{"formula": "a-InGaZnO (In:Ga:Zn = 2:1:3)", "case": "Zn atom (neighbours O at 1.89, 1.94, 1.97 and 2.05 Å; nearest metal Zn at 2.73 Å; 2.72 Å from the defect) at interstitial H (charge +1; as a hydroxyl; nearest metals Ga at 2.4 Å, In at 2.5 Å, Zn at 2.6 Å, Zn at 2.7 Å and In at 3.2 Å)", "xc": "r²SCAN", "remark": "such values missed their lab check; a learned potential made the glass; includes a lasting rearrangement of the glass; the sign means little, as η is near 1", "electric quadrupole interaction constant C_Q(⁶⁷Zn) [MHz]": -27.7, "asymmetry parameter of the nuclear quadrupole interaction": 0.98}
{"formula": "amorphous Ga-Zn-O with Ga:Zn = 1:2", "case": "Zn atom (with a share of the trapped electrons; neighbours O at 1.95, 1.95 and 2.02 Å; nearest metal Ga at 2.51 Å; 1.42 Å from the defect) at an O vacancy (charge 0; the missing O was bonded to 1 Ga and 3 Zn; nearest metals Zn at 1.4 Å, Ga at 1.7 Å, Zn at 1.9 Å, Zn at 2.4 Å and Zn at 3.4 Å)", "xc": "HSE06 on r2SCAN geometries", "remark": "such values missed their lab check; a learned potential made the glass", "electric quadrupole interaction constant C_Q(⁶⁷Zn) [MHz]": 17.5, "asymmetry parameter of the nuclear quadrupole interaction": 0.30}
{"formula": "amorphous Ga-Zn oxide (Ga:Zn = 2:1)", "case": "Zn atom (bonded to 4 O; 3.70 Å from the defect) at an O vacancy (charge 0; the missing O was bonded to 3 Ga; nearest metals Ga at 1.4 Å, Ga at 2.2 Å, Ga at 2.8 Å, Zn at 3.3 Å and Ga at 3.3 Å)", "xc": "LAK on r2SCAN geometries", "remark": "such values missed their lab check; a learned potential made the glass", "electric quadrupole interaction constant C_Q(⁶⁷Zn) [MHz]": -16.9}
{"formula": "amorphous In-Zn-O with In:Zn = 1:5", "case": "Zn atom (bonded to 4 O; 3.57 Å from the defect) at an O vacancy (charge 0; the missing O was bonded to 4 Zn; nearest metals Zn at 1.7 Å, Zn at 1.8 Å, Zn at 1.9 Å, Zn at 2.1 Å and Zn at 3.2 Å)", "xc": "HSE06 on r2SCAN geometries", "remark": "such values missed their lab check; a learned potential made the glass; it may ionize in a larger cell", "electric quadrupole interaction constant C_Q(⁶⁷Zn) [MHz]": -21.1}
{"formula": "amorphous Ga-Zn-O with Ga:Zn = 1:1", "case": "Zn atom (bonded to 4 O; 2.27 Å from the defect) at an O vacancy holding two H (charge 0; as two H on metals; the missing O was bonded to 2 Ga and 1 Zn; nearest metals Ga at 1.8 Å, Ga at 1.9 Å, Zn at 2.4 Å, Zn at 2.6 Å and Ga at 3.4 Å)", "xc": "HSE06 on r2SCAN geometries", "remark": "such values missed their lab check; a learned potential made the glass; includes a lasting rearrangement of the glass; the sign means little, as η is near 1", "electric quadrupole interaction constant C_Q(⁶⁷Zn) [MHz]": -18.4}
{"formula": "amorphous In-Ga-Zn oxide (In:Ga:Zn = 5:1:6)", "case": "Zn atom (bonded to 5 O; to 4 O without the defect; 2.73 Å from the defect) at an O vacancy holding two H (charge +2; as one H on metal and a hydroxyl; the missing O was bonded to 1 In and 2 Zn; nearest metals Zn at 1.9 Å, Zn at 2.0 Å, In at 2.2 Å, Zn at 2.7 Å and Zn at 3.1 Å)", "xc": "HSE06 on r2SCAN geometries", "remark": "such values missed their lab check; a learned potential made the glass", "electric quadrupole interaction constant C_Q(⁶⁷Zn) [MHz]": 15.8}
{"formula": "amorphous In-Zn-O with In:Zn = 5:1", "case": "Zn atom (bonded to 4 O at 1.94 to 2.06 Å), defect-free, quenched sample 6", "xc": "HSE06 on r2SCAN geometries", "remark": "such values missed their lab check; a learned potential made the glass", "electric quadrupole interaction constant C_Q(⁶⁷Zn) [MHz]": 12.1}
{"formula": "amorphous In-Ga-Zn oxide (In:Ga:Zn = 1:1:2)", "case": "Zn atom (bonded to 4 O at 1.91 to 2.06 Å) (the lower in coupling of 2 such), defect-free, quenched sample 7", "xc": "r²SCAN", "remark": "such values missed their lab check; a learned potential made the glass; the sign means little, as η is near 1", "electric quadrupole interaction constant C_Q(⁶⁷Zn) [MHz]": 19.8, "asymmetry parameter of the nuclear quadrupole interaction": 0.91}
{"formula": "amorphous In-Zn-O with In:Zn = 2:1", "case": "Zn atom (bonded to 4 O; 3.75 Å from the defect) at an O vacancy holding two H (charge 0; as two H on metals; the missing O was bonded to 4 In; nearest metals In at 2.1 Å, In at 2.3 Å, In at 2.4 Å, In at 2.8 Å and Zn at 3.7 Å)", "xc": "HSE06 on r2SCAN geometries", "remark": "such values missed their lab check; a learned potential made the glass", "electric quadrupole interaction constant C_Q(⁶⁷Zn) [MHz]": 19.5}
{"formula": "a-InGaZnO (In:Ga:Zn = 1:3:6)", "case": "Zn atom (bonded to 4 O; 2.60 Å from the defect) at interstitial H (charge -1; as H on metal; nearest metals Zn at 1.6 Å, Zn at 1.8 Å, Zn at 2.6 Å, Ga at 2.9 Å and Ga at 3.4 Å)", "xc": "r²SCAN", "remark": "such values missed their lab check; a learned potential made the glass; usually not the lowest form at this charge; includes a lasting rearrangement of the glass; the sign means little, as η is near 1", "electric quadrupole interaction constant C_Q(⁶⁷Zn) [MHz]": -35.1, "asymmetry parameter of the nuclear quadrupole interaction": 1}
{"formula": "a-InGaZnO (In:Ga:Zn = 2:1:2)", "case": "Zn atom (bonded to 4 O; 3.66 Å from the defect) at an O vacancy holding one H (charge -1; as H on metal; the missing O was bonded to 3 In and 1 Zn; nearest metals In at 1.8 Å, In at 2.2 Å, Zn at 2.2 Å, In at 2.3 Å and Zn at 3.7 Å)", "xc": "HSE06 on r2SCAN geometries", "remark": "such values missed their lab check; a learned potential made the glass; it may ionize in a larger cell; metals trap two of the electrons, and in HSE06 such forms are almost never as stable as charge +1", "electric quadrupole interaction constant C_Q(⁶⁷Zn) [MHz]": -19.1}
{"formula": "amorphous In-Ga-Zn oxide (In:Ga:Zn = 2:1:1)", "case": "Zn atom (bonded to 4 O at 1.94 to 2.11 Å), defect-free, quenched sample 8", "xc": "r²SCAN", "remark": "such values missed their lab check; a learned potential made the glass", "electric quadrupole interaction constant C_Q(⁶⁷Zn) [MHz]": 21.2, "asymmetry parameter of the nuclear quadrupole interaction": 0.29}
{"formula": "a-InGaZnO (In:Ga:Zn = 3:1:1)", "case": "Zn atom (bonded to 4 O; 3.06 Å from the defect) at an O vacancy with one H 3.6 Å away (charge -1; as H on metal; the missing O was bonded to 3 In; the metals nearest to the vacant site are Ga at 1.7 Å, In at 1.7 Å, In at 2.3 Å, In at 3.1 Å and In at 3.1 Å)", "xc": "r²SCAN", "remark": "such values missed their lab check; a learned potential made the glass; it may ionize in a larger cell; metals trap two of the electrons, and in HSE06 such forms are almost never as stable as charge +1", "electric quadrupole interaction constant C_Q(⁶⁷Zn) [MHz]": 17.1, "asymmetry parameter of the nuclear quadrupole interaction": 0.55}
{"formula": "amorphous Ga-Zn-O with Ga:Zn = 1:5", "case": "Zn atom (bonded to 4 O at 1.91 to 2.23 Å), defect-free, quenched sample 4", "xc": "r²SCAN", "remark": "such values missed their lab check; a learned potential made the glass", "electric quadrupole interaction constant C_Q(⁶⁷Zn) [MHz]": 29.2, "asymmetry parameter of the nuclear quadrupole interaction": 0.56}
{"formula": "a-InGaZnO (In:Ga:Zn = 1:3:2)", "case": "Zn atom (bonded to 4 O; 3.67 Å from the defect) at an O vacancy with one H 2.5 Å away (charge -1; as H on metal; the missing O was bonded to 2 In, 1 Ga and 1 Zn; the metals nearest to the vacant site are In at 1.8 Å, In at 1.9 Å, Ga at 2.3 Å, Zn at 2.5 Å and Zn at 3.7 Å)", "xc": "LAK on r2SCAN geometries", "remark": "such values missed their lab check; a learned potential made the glass; metals trap two of the electrons, and in HSE06 such forms are almost never as stable as charge +1", "electric quadrupole interaction constant C_Q(⁶⁷Zn) [MHz]": 21.9}
{"formula": "glassy InGaZnO4", "case": "Zn atom (neighbours O at 1.92, 1.98 and 2.14 Å; H at 1.64 Å; nearest metal Zn at 2.72 Å; 1.64 Å from the defect) at an O vacancy with one H 4.2 Å away (charge -1; as H on metal; the missing O was bonded to 2 In, 1 Ga and 1 Zn; the metals nearest to the vacant site are In at 1.6 Å, In at 2.0 Å, Zn at 2.2 Å, Ga at 3.3 Å and Ga at 3.4 Å)", "xc": "LAK on r2SCAN geometries", "remark": "such values missed their lab check; a learned potential made the glass; metals trap two of the electrons, and in HSE06 such forms are almost never as stable as charge +1; the sign means little, as η is near 1", "electric quadrupole interaction constant C_Q(⁶⁷Zn) [MHz]": 23.2, "asymmetry parameter of the nuclear quadrupole interaction": 0.93}
{"formula": "amorphous In-Zn-O with In:Zn = 1:2", "case": "Zn atom (bonded to 4 O at 1.90 to 2.02 Å), defect-free, quenched sample 3", "xc": "r²SCAN", "remark": "such values missed their lab check; a learned potential made the glass", "electric quadrupole interaction constant C_Q(⁶⁷Zn) [MHz]": -10.5, "asymmetry parameter of the nuclear quadrupole interaction": 0.44}
{"formula": "a-InGaZnO (In:Ga:Zn = 10:1:1)", "case": "Zn atom (bonded to 4 O; to 5 O without the defect; 2.91 Å from the defect) at an O vacancy holding two H (charge 0; as two H on metals; the missing O was bonded to 2 In and 1 Ga; nearest metals In at 1.8 Å, In at 2.1 Å, Ga at 2.9 Å, In at 3.2 Å and In at 3.5 Å)", "xc": "HSE06 on r2SCAN geometries", "remark": "such values missed their lab check; a learned potential made the glass", "electric quadrupole interaction constant C_Q(⁶⁷Zn) [MHz]": 37.2}
{"formula": "a-InGaZnO (In:Ga:Zn = 5:1:3)", "case": "Zn atom (bonded to 4 O; to 5 O without the defect; 2.23 Å from the defect) at an O vacancy holding two H (charge +2; as one H on metal and a hydroxyl; the missing O was bonded to 2 In, 1 Ga and 1 Zn; nearest metals In at 2.2 Å, Zn at 2.2 Å, In at 2.3 Å, Ga at 2.3 Å and In at 3.4 Å)", "xc": "HSE06 on r2SCAN geometries", "remark": "such values missed their lab check; a learned potential made the glass", "electric quadrupole interaction constant C_Q(⁶⁷Zn) [MHz]": 41.3}
{"formula": "amorphous In-Zn oxide (In:Zn = 1:1)", "case": "Zn atom (bonded to 5 O; 3.00 Å from the defect) at interstitial H (charge -1; as H on metal; nearest metals In at 1.8 Å, In at 1.9 Å, Zn at 2.9 Å, Zn at 3.0 Å and Zn at 3.2 Å)", "xc": "r²SCAN", "remark": "such values missed their lab check; a learned potential made the glass; usually not the lowest form at this charge", "electric quadrupole interaction constant C_Q(⁶⁷Zn) [MHz]": 25.3, "asymmetry parameter of the nuclear quadrupole interaction": 0.51}
{"formula": "amorphous In-Ga-Zn oxide (In:Ga:Zn = 2:3:1)", "case": "Zn atom (bonded to 4 O; 3.20 Å from the defect) at interstitial H (charge +1; as a hydroxyl; nearest metals Ga at 2.5 Å, In at 2.6 Å, In at 2.6 Å, In at 2.8 Å and Zn at 3.2 Å)", "xc": "r²SCAN", "remark": "such values missed their lab check; a learned potential made the glass; includes a lasting rearrangement of the glass; the sign means little, as η is near 1", "electric quadrupole interaction constant C_Q(⁶⁷Zn) [MHz]": 25.4, "asymmetry parameter of the nuclear quadrupole interaction": 0.93}
{"formula": "amorphous In-Ga-Zn oxide (In:Ga:Zn = 1:2:1)", "case": "Zn atom (bonded to 4 O at 1.92 to 2.21 Å), defect-free, quenched sample 8", "xc": "r²SCAN", "remark": "such values missed their lab check; a learned potential made the glass", "electric quadrupole interaction constant C_Q(⁶⁷Zn) [MHz]": 32.5, "asymmetry parameter of the nuclear quadrupole interaction": 0.24}
{"formula": "amorphous In-Zn-O with In:Zn = 1:3", "case": "Zn atom (with a share of the trapped electrons; neighbours O at 1.98, 2.05 and 2.10 Å; nearest metal Zn at 2.45 Å; 4.29 Å from the defect) at interstitial H (charge -1; as a hydroxyl; nearest metals Zn at 2.4 Å, Zn at 2.4 Å, Zn at 2.7 Å, Zn at 2.8 Å and Zn at 2.9 Å)", "xc": "r²SCAN", "remark": "such values missed their lab check; a learned potential made the glass; it may ionize in a larger cell; metals trap two of the electrons, and in HSE06 such forms are almost never as stable as charge +1; includes a lasting rearrangement of the glass", "electric quadrupole interaction constant C_Q(⁶⁷Zn) [MHz]": 43.1, "asymmetry parameter of the nuclear quadrupole interaction": 0.15}
{"formula": "a-InGaZnO (In:Ga:Zn = 3:2:1)", "case": "Zn atom (bonded to 4 O at 1.90 to 2.09 Å), defect-free, quenched sample 6", "xc": "r²SCAN", "remark": "such values missed their lab check; a learned potential made the glass", "electric quadrupole interaction constant C_Q(⁶⁷Zn) [MHz]": 21.9, "asymmetry parameter of the nuclear quadrupole interaction": 0.36}